Task: estimate the DFT (PBEsol) result for trigonal GeSiC₂ (space group P3m1, no. 156) (at the lattice parameters of SnSiC₂).
Answer: lowest ω_opt(Γ) (< 0 if imaginary) 129.4 cm⁻¹, average ε∞ 8.558, static refractive index n(0) averaged over directions 2.925 and signed birefringence (nε − nω) 0.082

Q: What does DFT (PBEsol) give for hexagonal LiNbS₂ (space group P6̄m2, no. 187) (under biaxial strain of -1.5% in the (0001) plane, other dimensions fixed)?
A: The mean NN distance is 2.451 angstrom, the shortest Nb–neighbor distance in the first coordination shell is 2.454 angstrom and the distance from niobium to the furthest atom in its first coordination sphere is 2.520 angstrom.

Task: estimate the DFT (PBEsol) result for trigonal MgZn₃Te₄ (space group P3m1, no. 156).
Answer: directional harmonic mean hole mass ⟨1/mh*⟩⁻¹ 0.232 m0

Q: What does DFT (PBEsol) give for monoclinic Ga₄PAs₂Sb (space group Pm, no. 6) ((100) in-plane biaxial strain of -0.5%)?
A: The volume is 23.3 Å³/atom.

Q: What does DFT (PBEsol) give for InH3 (space group P-3m1) (at 12 GPa)?
A: The lattice parameter along the a axis is 3.404 angstrom, the length of lattice vector c is 3.657 angstrom, the theoretical density is 5.331 g cm⁻³, the mean NN distance is 1.935 angstrom and the H-site bond distance averaged over the first neighbor shell is 2.175 angstrom.

Q: What does SevenNet-0 (machine-learned potential) give for tetragonal HfZr₃S₈ (space group I4̄2m, no. 121)?
A: The volume is 20.7 Å³/atom.

Task: estimate the MACE-MPA-0 (machine-learned potential) result for monoclinic SrHfNi₄Si₄ (space group C2/m, no. 12) (under biaxial strain of +3% in the (010) plane, other dimensions fixed).
Answer: total energy per atom referenced to zero strain 22.35 meV per atom and average of the two in-plane principal stresses (tension taken as positive) 7.501 GPa

Task: estimate the PET-OMat-S (machine-learned potential) result for tetragonal Pb₂TiMnO₆ (space group P4/mmm, no. 123).
Answer: lowest ω_opt(Γ) (< 0 if imaginary) -158.3 cm⁻¹

Task: estimate the PET-MAD-S 1.6 (machine-learned potential) result for tetragonal Ga₂AlAs₂Bi (space group I4̄m2, no. 119).
Answer: G_Hill 35.76 GPa, VRH-averaged elastic modulus E 89.01 GPa, c11 108.5 GPa, c12 25.43 GPa, c13 41.73 GPa and c33 88.00 GPa

Task: estimate the SevenNet-l3i5 (machine-learned potential) result for Co4Ni3Al7 (space group P3m1) (remark: without LO-TO splitting).
Answer: highest-frequency Γ mode without LO–TO splitting 397 cm⁻¹

Task: estimate the DFT (PBEsol) result for orthorhombic TiTaC₂ (space group Imma, no. 74).
Answer: theoretical density 10.01 g cm⁻³, mean NN distance 2.182 angstrom, lattice parameter along the a axis 6.192 angstrom, cell length b 8.765 angstrom and length of lattice vector c 6.184 angstrom

Task: estimate the DFT (PBEsol) result for FePt2Ni (space group P4/mmm).
Answer: net magnetization 1.21 Bohr magnetons per atom

Q: What does DFT (PBE) give for monoclinic TiWNi₄ (space group C2/m, no. 12) ((010) in-plane biaxial strain of +2%)?
A: The volume is 12.6 Å³/atom.

Q: What does DFT (PBE) give for cubic CuAl₃ (space group Pm3̄m, no. 221)?
A: The formation energy is -0.04 eV per atom.

Q: What does PET-OMAD-S (machine-learned potential) give for rhombohedral LaLuAl₂O₆ (space group R32, no. 155) ((0001) in-plane biaxial strain of +2%)?
A: The volume is 10.9 Å³/atom.

Q: What does DFT-LDA give for Si3Ge5 (space group Pmm2)?
A: The calculated bandgap is 0.25 eV.